Calculated properties

Formula, Space group, System, observed, Theory, Remark, Energy of formation [eV/atom]
monoclinic Cu2SiSe3, Cc, -, -, PET-OMAD-S (machine-learned potential), -, -0.28
GeSc2Te4, I-4, -, -, PET-MAD-S 1.6 (machine-learned potential), -, -0.78
monoclinic CoCu2, P2/m, -, -, DFT (PBEsol), -, 0.14
rhombohedral Zr3TiV6Ir2, R3m, -, -, BEEF-vdW, -, -0.41
monoclinic Sn4Si3Ge5, Cm, -, -, DFT (LDA), -, 0.09
tetragonal Nb4N5, I4/m, -, -, AM05, doubtful: it includes the strain energy of another functional's geometry, -1.37
monoclinic YScTa2O8, P2, -, -, SevenNet-0 (machine-learned potential), -, -3.26
tetragonal V4Ni5, I4/mmm, -, -, N12, doubtful: it includes the strain energy of another functional's geometry, -0.11
tetragonal IrRh2Al3, P4/mmm, -, -, DFT (r2SCAN), -, -1.13
PdSnSe4, C2/m, "sheet, 1 layer", -, DFT (LDA), doubtful: it includes the strain energy of another functional's geometry, -0.25
orthorhombic AgHg2InSe4, Ama2, -, -, MS0, doubtful: it includes the strain energy of another functional's geometry, -0.31
monoclinic Mn2Au4Pd3, C2/m, -, -, AM05, not the ground state; doubtful: it includes the strain energy of another functional's geometry, -0.13
tetragonal SrCa3Zr4O12, P-42m, -, -, TM, -, -3.36
BaAgBi, P-6m2, -, -, vdW-DF2, doubtful: it includes the strain energy of another functional's geometry, -0.65
trigonal LaPtI, P-3m1, "2D form, 1 layer", -, r2SCAN+rVV10, doubtful: it includes the strain energy of another functional's geometry, -1.56
orthorhombic W2SeTe3, Pmc21, -, -, DFT (LDA), doubtful: it includes the strain energy of another functional's geometry, -0.19
tetragonal TaRu2Ge, I4/mmm, -, -, BEEF-vdW, doubtful: it includes the strain energy of another functional's geometry, -0.34
monoclinic Hf4Co2Ni2Si5Ge3, Cm, -, -, SevenNet-l3i5 (machine-learned potential), -, -0.54
monoclinic Al4As3Sb, Cm, -, -, DFT (PBEsol), -, -0.33
monoclinic Ta2MoS5Se, Cm, -, -, HSE06+D3(BJ), -, -1.14
Y4PdZn2Al, R-3m, -, -, DFT (r2SCAN), -, -0.55
TaPtCuZn, F-43m, -, -, DFT (r2SCAN), -, -0.34
Ta5Pd, Cmmm, -, -, MACE-MPA-0 (machine-learned potential), -, -0.09
tetragonal TaB2, I41/amd, -, "TaB2 (P6/mmm): formation enthalpy = -50 kcal/mol, or -0.723 eV/atom (298 K)", rVV10, doubtful: it includes the strain energy of another functional's geometry, -0.54
YTaN2O, Pmc21, -, -, mBEEF, doubtful: it includes the strain energy of another functional's geometry, -2.14
CaLa2Ru, C2/m, -, -, r2SCAN+SOC, doubtful: it includes the strain energy of another functional's geometry, -0.21
orthorhombic SrPb4S5, Immm, -, -, DFT (r2SCAN), -, -1.03
Al2B2PSbAs2, P1, -, -, DFT (PBEsol), doubtful: it relaxed to a cell whose proportions differ from the given one's by over 8%, 0.08
monoclinic Cu3AgBi2O6, P21/c, -, -, AM05, doubtful: it includes the strain energy of another functional's geometry, -0.67
tetragonal Zn2GeO4, I-42d, -, -, DFT (r2SCAN), -, -1.76
Fe2CrCSn, P4/mmm, -, -, MACE-MPA-0 (machine-learned potential), -, 0.04
rhombohedral ScIn2Se4, R-3m, -, -, DFT (r2SCAN), doubtful: it includes the strain energy of another functional's geometry, -1.04